First-principles data

Co1 Mn1 Ni2 (Pmmm) (-0.5% uniaxial strain along [100]) was studied in PBEsol, where its cell length a equals 2.449 Å, its b-axis length equals 3.515 Å, its c lattice constant equals 4.939 Å, its mass per unit volume equals 9.031 g cm⁻³, its ⟨dNN⟩ equals 2.434 Å and its shortest Co–neighbor distance in the first coordination shell equals 2.449 Å.